MnNbAs2 (P-3m1, No. 164) by PW91 -> calculated band gap 0.00 eV
Pt3Au2Ag (Amm2, No. 38), (010) surface plane, 6.9 Å thick film by PET-OMAD-S (machine-learned potential) -> surface energy 1.64 J/m2
In2Ga3N2As3 (Imm2) by MACE-MPA-0 (machine-learned potential) -> formation energy -0.09 eV/atom
CoPd5I2 (I4/mmm) by rVV10 -> net magnetic moment 0.47 μB/atom